First-principles data

clean TiN(100) surface, surface Ti atom (bonded to 5 N, and to C of the adsorbate; level with the adsorbate-free surface's top heavy atom) beside intact adsorbed CF3, adsorbed at an areal density of 0.86/nm²; r²SCAN ΔSCF on r²SCAN+rVV10 geometries (remark: its lab check passed, but had no case like this); core-level Ti 2p3/2 binding-energy shift (relative to the substrate's own line) 0.20 eV; initial-state part of the Ti 2p3/2 shift (relative to the substrate's own line) 0.21 eV; final-state (screening) part of the Ti 2p3/2 shift (relative to the substrate's own line) -0.01 eV